Within PBEsol+DMFT at 600 K with a fixed double counting, paramagnetic, TiFeAs (Pnma, no. 62) (double counting: fixed, kelvin: 600) is found to have a paramagnet's gap by DMFT of 0.0 eV, a mass enhancement by DMFT of 2.7, an electronic heat capacity coefficient γ by DMFT, per formula unit of 36.5 mJ/(mol K²), a paramagnet's largest lasting local moment along one axis by DMFT of 1.3 μB and a largest instantaneous local moment along one axis by DMFT of 2.05 μB.
Within PBEsol+DMFT at 600 K with a fixed double counting, paramagnetic, ZrMnP (Pnma, no. 62) (double counting: fixed, kelvin: 600) is found to have a paramagnet's gap by DMFT of 0.0 eV, a paramagnet's largest lasting local moment along one axis by DMFT of 1.9 μB and a largest instantaneous local moment along one axis by DMFT of 2.61 μB.